DFT results

MS0 gives Ti4Ru3Cu (Pmmm) a density of states within about 0.2 eV of the Fermi energy of 0.583 states/eV per atom.

DFT-LDA predicts that χ-WCo₃ (-2% (0001) biaxial strain) has a density of states within about 0.2 eV of the Fermi energy of 1.008 states/eV per atom, a spin polarization near EF of -0.83 % and a highest spin moment of any atom of 0.142 Bohr magnetons.

HISS gives orthorhombic MoNi₂ (Cmcm, #63) a density of states within about 0.2 eV of the Fermi energy of 0.332 states/eV per atom.

DFT (PBEsol) predicts that tetragonal AgMnSe₂ (I4̄2d, #122) (remark: not the ground state) has a density of states within about 0.2 eV of the Fermi energy of 0.778 states/eV per atom and a highest spin moment of any atom of 3.308 Bohr magnetons.

SCAN+rVV10 gives trigonal Co₂SiGe₂ (P3̄m1, #164) a density of states within about 0.2 eV of the Fermi energy of 0.429 states/eV per atom.

r2SCAN meta-GGA gives rhombohedral Sc₂Co₃Ir (R3̄m, #166) a density of states within about 0.2 eV of the Fermi energy of 1.083 states/eV per atom, a G_Hill of 80.14 GPa, a VRH Young's modulus of 211.1 GPa, a C11 of 297.7 GPa, a C12 of 133.8 GPa and a C13 of 138.5 GPa.

optB88-vdW predicts that Ge4Si3C (Pm) (-3.6% biaxial strain in the (100) plane) has a density of states within about 0.2 eV of the Fermi energy of 0.160 states/eV per atom.

r2SCAN meta-GGA gives tetragonal HfMnAu₄ (P4/mmm, #123) (at a pressure of 4 GPa) a density of states within about 0.2 eV of the Fermi energy of 0.344 states/eV per atom, a spin polarization near EF of 15.10 % and a highest spin moment of any atom of 4.284 Bohr magnetons.

HSE06 hybrid DFT predicts that ScTiPtGa (P4mm) has a density of states within about 0.2 eV of the Fermi energy of 0.455 states/eV per atom, an average band velocity magnitude at EF of 3.082 10⁵ m/s, a G_Hill of 58.43 GPa, a VRH Young's modulus of 152.1 GPa, a C11 of 170.7 GPa and a C12 of 89.13 GPa.

HSEsol+SOC gives orthorhombic Ga₂NSb (Pmc2₁, #26) (at a pressure of 6 GPa) a density of states within about 0.2 eV of the Fermi energy of 0.116 states/eV per atom.

r2SCAN meta-GGA gives Zr2PtPd (Cmmm) a density of states within about 0.2 eV of the Fermi energy of 1.013 states/eV per atom and an average band velocity magnitude at EF of 4.542 10⁵ m/s.

r2SCAN+SOC gives hexagonal ZrCu₂Ge (P6₃/mmc, #194) a density of states within about 0.2 eV of the Fermi energy of 0.131 states/eV per atom.

DFT (PBEsol) gives orthorhombic TiAl₃ (titanium trialuminide) (Pmmm, #47) (using the NiAl₃ cell parameters) a density of states within about 0.2 eV of the Fermi energy of 0.503 states/eV per atom, an average band velocity magnitude at EF of 3.452 10⁵ m/s, an unscreened plasma energy averaged over polarisation directions of 4.019 eV and a direction-averaged ρλ of 15.00 10⁻¹⁶ Ω m².

optB86b-vdW predicts that tetragonal AlNb₄ (I4/m, #87) (using the AlW₄ cell parameters) has a density of states within about 0.2 eV of the Fermi energy of 1.001 states/eV per atom.

r2SCAN+rVV10+SOC gives rhombohedral BaMgAu₂ (R3̄m, #166) a density of states within about 0.2 eV of the Fermi energy of 0.489 states/eV per atom and an average band velocity magnitude at EF of 5.673 10⁵ m/s.

DFT-LDA predicts that Zr2TiRh (P4/mmm) has a density of states within about 0.2 eV of the Fermi energy of 1.349 states/eV per atom and an average band velocity magnitude at EF of 2.576 10⁵ m/s.